Simulation summary

| compound | space group | system | functional | remark | result |
|---|---|---|---|---|---|
| Co1 Ge1 Si1 | No. 62 | uniaxially strained by +2% along [010], zero transverse strain | PBEsol | - | average DOS within approximately ±0.4 eV of the Fermi level 0.608 states/eV per atom; strain energy per atom 3.829 meV atom⁻¹; tension-positive uniaxial stress 4.391 GPa |
| Ag1 Ga3 La2 Pd3 Pt1 | No. 8 | (001) biaxial strain, ε_∥ = -3%, ε_⊥ = 0 | PBEsol | - | average DOS within approximately ±0.4 eV of the Fermi level 0.500 states/eV per atom; strain energy per atom 26.50 meV atom⁻¹; avg. in-plane stress (+ = tension) -8.084 GPa |
| ordered Hf0.25Ti0.75V2N | No. 107 | - | PBEsol | - | average DOS within approximately ±0.4 eV of the Fermi level 0.810 states/eV per atom |
| Al2 Co1 Rh1 | No. 221 | - | PBEsol | - | average DOS within approximately ±0.4 eV of the Fermi level 0.377 states/eV per atom; spin polarization ratio near the Fermi energy 7.86 %; largest local spin magnetic moment μ_spin 0.351 μ_B; energy difference ΔE with respect to the Fm-3m ordered configuration -12.56 meV atom⁻¹ |
| Br2 Co1 Cu1 I2 | No. 1 | - | LDA | - | average DOS within approximately ±0.4 eV of the Fermi level 0.866 states/eV per atom; largest local spin magnetic moment μ_spin 2.300 μ_B |
| Ag2 Cu3 Ni1 Sn6 | No. 156 | - | rSCAN | - | average DOS within approximately ±0.4 eV of the Fermi level 0.362 states/eV per atom |
| Ga8 Ru1 U2 | No. 123 | +0.8% uniaxial strain parallel to [001] | HSE06 | not the ground state | average DOS within approximately ±0.4 eV of the Fermi level 0.316 states/eV per atom; spin polarization ratio near the Fermi energy -3.15 % |
| S3 Se5 Ta1 W3 | No. 156 | - | r²SCAN+D3(BJ) | - | average DOS within approximately ±0.4 eV of the Fermi level 0.194 states/eV per atom |
| MgCoNi3O8 | R-3m | +3% biaxial strain in the (11-20) plane, other dimensions held | LDA | - | average DOS within approximately ±0.4 eV of the Fermi level 0.705 states/eV per atom |
| Au4 Cr1 Ta7 | No. 107 | - | HSE06 | - | average DOS within approximately ±0.4 eV of the Fermi level 0.406 states/eV per atom |
| Ag4 La2 Mg4 Nd1 | No. 71 | - | SOGGA | - | average DOS within approximately ±0.4 eV of the Fermi level 1.294 states/eV per atom; spin polarization ratio near the Fermi energy 42.03 %; largest local spin magnetic moment μ_spin 3.248 μ_B |
| Zn2Ge2PAs3 | Amm2 | - | WC | - | average DOS within approximately ±0.4 eV of the Fermi level 0.178 states/eV per atom |